DFT results

freestanding Hf$_{0.5}$Zr$_{0.5}$O$_2$ membrane with (101) faces and 8 cation layers, derived from the polar oIII polymorph (Pca2_1), polar axis c, Hf and Zr in alternate planes, at +3% biaxial strain, with 1 × (OH⁻ added on the positive face and H⁺ added on the negative face) per 39 Å² cell
functional: r2SCAN on r2SCAN+rVV10 geometries
remark: not checked against measurements
energy of the equally strained crystal that it was cut from relative to the bulk monoclinic (P21/c) phase without strain: 106.5 meV per cation

a free-standing (100) film of 6 cation layers cut from non-polar orthorhombic (Pbcn) HfO2, indexed on a 4.9 × 5.7 × 5.2 Å cell, at -3% biaxial strain, bare
functional: HSE06 on r2SCAN+rVV10 geometries
remark: not checked against measurements
energy of the equally strained crystal that it was cut from relative to the bulk monoclinic (P21/c) phase without strain: 114.3 meV per cation

a free-standing (001) film of 6 cation layers cut from polar orthorhombic (Pca21) ZrO2, polar axis c, at +3% biaxial strain, bare, faces named by its polarization as cut
functional: HSE06 on r2SCAN+rVV10 geometries
remark: not checked against measurements
energy of the equally strained crystal that it was cut from relative to the bulk monoclinic (P21/c) phase without strain: 143.4 meV per cation